Calculated properties

amorphous In-Ga oxide (In:Ga = 1:2), Ga atom (bonded to 4 O; 3.90 Å from the defect) at interstitial H (charge +1; as a hydroxyl; nearest metals Ga at 2.4 Å, In at 2.6 Å, Ga at 3.1 Å, Ga at 3.2 Å and In at 3.2 Å)
functional: LAK on r2SCAN geometries
remark: such values missed their lab check; a learned potential made the glass; includes a lasting rearrangement of the glass
⁷¹Ga NMR quadrupolar coupling parameter C_Q: -16.9 MHz

4H-SiC (P63mc), O on C's site next to Sc on Si's site, in its lowest form at each charge
functional: DD-r2SCAN
remark: not checked against measurements
relaxation volume in charge state 0: 9.9 Å³
biaxial strain coefficient of the formation energy, (001) plane, tensile strain positive, charge state q = 0: -306 meV/%
strain sensitivity of the defect formation energy under [100] uniaxial tensile stress, signed minimum over orientations (q = 0): -188 meV/%
maximum ∂E_form/∂ε over orientations, uniaxial tension along [100] with lateral relaxation, charge state 0: -66 meV/%